Simulation summary

Calculations on rutile TiO2 in No. 136 with PBEsol yield a lattice parameter a of 4.591 Å, a cell length c of 2.939 Å, a density ρ of 4.281 g/cm^3, an average nearest-neighbor distance of 1.942 Å, a min. Ti–1NN distance of 1.942 Å and a longest Ti bond length in the first coordination shell of 1.977 Å. In experiments on TiO2 (P42/mnm), a = 4.585, c = 2.953 Å (rutile) and the density is 4.2 g/cm³ (rutile, 293 K). Calculations on an ultrathin sheet of WSSe (uniaxial ε = +4% along the shortest lattice translation) with GFN1-xTB (tight binding) yield an electron band mass of 0.41 mₑ. Calculations on orthorhombic Sn2Cd3Pt3 in No. 25 with PBE yield a lattice parameter a of 3.433 Å, a unit cell dimension b of 8.221 Å, a cell length c of 6.074 Å, a density ρ of 11.24 g/cm^3 and an average nearest-neighbor distance of 2.730 Å. With LDA, we obtain for tetragonal ordered Hf0.5Zr0.5O2 in No. 88 (remark: doubtful: it includes the strain energy of another functional's geometry) a ΔE (vs. C2/m phase) of -43.81 meV/atom. With PBE, we obtain for monoclinic Au2SbAsO8 in No. 5 a mean atomic volume of 17.9 Å^3/atom. With r2SCAN+D4, we obtain for orthorhombic AlGa3As3Sb in No. 38 an E_f of -0.39 eV/atom. Calculations on In2GaAl2P5 in R3m (+3.6% uniaxial strain along [1-100]) with GFN1-xTB (tight binding) yield an E_strained − E_unstrained of 8.003 meV/atom and a σ (uniaxial, tension positive) of 3.087 GPa. Calculations on an ultrathin sheet of Nb2VTaS8 (-1.2% in-plane biaxial strain) with PBE (remark: doubtful) yield a spin polarization near the Fermi level of 30.22 %. With PBEsol, we obtain for orthorhombic ordered Ge0.25Si0.75O2 in No. 71 a calculated bandgap of 3.80 eV. With PET-OMat-S (machine-learned potential), we obtain for orthorhombic Ti2NbZrSi4 in No. 47 a min. optical phonon freq. at Γ (imag. as negative) of -88.80 cm^-1. With r²SCAN, we obtain for cubic HfO2 in No. 225 (remark: doubtful: it includes the strain energy of another functional's geometry) a ΔE (vs. Pca21 phase) of 54.56 meV/atom. With PW91, we obtain for TiCrCo4 in F-43m a calculated bandgap of 0.00 eV.